First-principles data

Within DFT (r2SCAN), In1 Pt4 Sn12 in Im-3, No. 204 is found to have a nearest neighbours (Pt–Sn) of 2.67 Å and a nearest neighbours (In–Sn) of 3.55 Å.